DFT results

| formula | space group | system | experiment | functional | formation energy [eV/atom] |
|---|---|---|---|---|---|
| MoSi2-type Au2Al | - | - | Au2Al (γ): formation enthalpy -104.7 kJ/mol | r2SCAN meta-GGA | -0.3 |
| CaRhSi | P213 | - | - | r2SCAN meta-GGA | -0.8 |
| Nb2N3 | Pnma | - | - | r2SCAN meta-GGA | -1.1 |
| beta-BiI | - | - | formation enthalpy -13.33 kcal/mol (298 K) | r²SCAN+D3 | -0.3 |
| Rb2BaPt2Te4 | Immm | - | - | r²SCAN+rVV10 | -1.0 |
| CoO2 | C2/m | - | - | r2SCAN meta-GGA | -1.0 |
| Ga5O6 | C2/m | - | - | r2SCAN meta-GGA | -1.8 |
| monoclinic MnV2O6 | - | - | formation enthalpy -477.9 kcal/mol (powder, 298.15 K, from the elements, solution calorimetry) | r²SCAN+U+rVV10 | -2.3 |
| Mn2HF3 | Cc | - | - | r²SCAN+U | -2.2 |
| Fe3Ge8Te8 | Cm | - | - | r2SCAN meta-GGA | 0.0 |
| Na2Ga4O7 | P-3 | - | - | r2SCAN meta-GGA | -2.0 |
| SrRhH7 | R3m | no spin | - | r2SCAN meta-GGA | -0.3 |